Calculated properties

Formula, Case, Functional, Remark, Thermochemical threshold at 0 K [eV]
gas-phase dissociative ionization e⁻ + GeH3(NEt2) → GeH2(NEt2) + H⁺ + 2 e⁻, -, CCSD(T)//ωB97X-D3(BJ), not checked against measurements, 16.99
gas-phase ion-pair formation e⁻ + V(SMe)4 → V(SMe)3⁺ (rearranged) + SMe⁻ + e⁻, -, B2GP-PLYP-D3(BJ)//ωB97X-D3(BJ), not checked against measurements; spin-contaminated, 8.47
gas-phase DI process e⁻ + Ni(CO)₃(PH₃) → 2e⁻ + Ni(CO)₂(PH₃)⁺ + CO, -, CCSD(T)//ωB97X-D3(BJ), not checked against measurements; some of this molecule's thresholds have a large triples correction, 8.84
gas-phase ion-pair formation e⁻ + Cr(CO)4(SMe2) → Cr(CO)4⁻ + Me2S⁺ + e⁻, -, r2SCAN-D4//ωB97X-D3(BJ), not checked against measurements, 7.99
gas-phase dissociative ionization e⁻ + ScH(NMe2)2 → ScH(NMe2) + NMe2⁺ (rearranged) + 2 e⁻, -, PBE0-D3(BJ)//ωB97X-D3(BJ), not checked against measurements, 9.61
gas-phase ion-pair formation e⁻ + FeCpMe(CO)2 → FeCpMe(CO)⁻ + CO⁺ + e⁻, -, B2GP-PLYP-D3(BJ)//ωB97X-D3(BJ), not checked against measurements; the double hybrid and the other functionals disagree; spin-contaminated, 15.57
the gas-phase dissociative ionization e⁻ + Ti(MeCp)H3 → Ti(MeCp)H2 + H⁺ + 2 e⁻, -, ωB97M-V//ωB97X-D3(BJ), "not checked against measurements; unsure, as CCSD(T) disagrees", 15.77
gas-phase ion-pair formation e⁻ + SnMe3(NCO) → SnMe3⁺ + NCO⁻ + e⁻, -, CCSD(T)//ωB97X-D3(BJ), not checked against measurements, 7.06
gas-phase DI process e⁻ + Fe(CO)₂(NO) → 2e⁻ + Fe(CO)(NO)⁺ + CO, -, CCSD(T)//ωB97X-D3(BJ), not checked against measurements; some of this molecule's thresholds have a large triples correction; a ground state's spin is unsure, 8.57
gas-phase dipolar dissociation ScCl₂(NiPr₂) + e⁻ → ScCl₂⁻ + NiPr₂⁺ (rearranged) + e⁻, -, PBE0-D3(BJ)//ωB97X-D3(BJ), not checked against measurements, 7.15
gas-phase dissociative ionization e⁻ + RhCp(vtms)(CO) → RhCp(CO) + SiMe3(vinyl)⁺ + 2 e⁻, vtms: vinyltrimethylsilane, PBE0-D3(BJ)//ωB97X-D3(BJ), not checked against measurements; a ground state's spin is unsure, 11.03
gas-phase dissociative ionization e⁻ + Ru(MeCp)(NH2) → Ru(MeCp)⁺ + NH2 + 2 e⁻, -, CCSD(T)//ωB97X-D3(BJ), not checked against measurements; some of this molecule's thresholds have a large triples correction, 9.65
gas-phase dissociative ionization e⁻ + Fe(CO)₃(py) → Fe(CO)₃⁺ + pyridine + 2 e⁻, py: pyridine, PBE0-D3(BJ)//ωB97X-D3(BJ), not checked against measurements, 8.43
gas-phase dissociative ionization e⁻ + MnCp(CO)2(NH3) → Mn(CO)2(NH3) + Cp⁺ + 2 e⁻, -, B2GP-PLYP-D3(BJ)//ωB97X-D3(BJ), not checked against measurements; the double hybrid and the other functionals disagree, 13.60
gas-phase ion-pair formation e⁻ + ScPhCl2 → ScCl2⁺ + Ph⁻ + e⁻, -, r2SCAN-D4//ωB97X-D3(BJ), not checked against measurements, 9.47
gas-phase dissociative electron attachment e⁻ + TeMePh → TePh⁻ + CH3, -, CCSD(T)//ωB97X-D3(BJ), not checked against measurements, 0.05
gas-phase dissociative ionization e⁻ + Cr(CO)5(CNMe) → Cr(CO)5⁺ + CNMe + 2 e⁻, CNMe: methyl isocyanide, PBE0-D3(BJ)//ωB97X-D3(BJ), the double hybrid and the other functionals disagree; a ground state's spin is unsure, 10.02
the gas-phase dissociative ionization e⁻ + MoF5(NiPr2) → MoF4(NiPr2) + F⁺ + 2 e⁻, -, PBE0-D3(BJ)//ωB97X-D3(BJ), not checked against measurements, 20.65
the gas-phase ion-pair formation e⁻ + BF3(PMe3) → BF2(PMe3)⁺ + F⁻ + e⁻, -, CCSD(T)//ωB97X-D3(BJ), not checked against measurements, 8.46
the gas-phase dissociative electron attachment e⁻ + V(SiMe3)Cl3 → VCl3 + SiMe3⁻, -, PBE0-D3(BJ)//ωB97X-D3(BJ), not checked against measurements, 0.92
the gas-phase dissociative ionization e⁻ + Co(vtms)(CO)(NO) → Co(CO)(NO)⁺ + SiMe3(vinyl) + 2 e⁻, vtms: vinyltrimethylsilane, B2GP-PLYP-D3(BJ)//ωB97X-D3(BJ), not checked against measurements, 8.69
gas-phase dissociative ionization e⁻ + SbH2(NHtBu) → SbH(NHtBu)⁺ + H + 2 e⁻, -, CCSD(T)//ωB97X-D3(BJ), not checked against measurements, 9.30
the gas-phase dissociative electron attachment e⁻ + Fe(CO)3(thf) → Fe(CO)2(thf)⁻ + CO, thf: tetrahydrofuran, B2GP-PLYP-D3(BJ)//ωB97X-D3(BJ), not checked against measurements; spin-contaminated; a ground state's spin is unsure, 1.90
"electron-induced charge-separating dissociation of the isolated Co(CO)(NO)(pyridine) complex into Co(CO)(NO)⁻ and pyridine⁺, with the electron scattered", py: pyridine, PBE0-D3(BJ)//ωB97X-D3(BJ), not checked against measurements, 8.71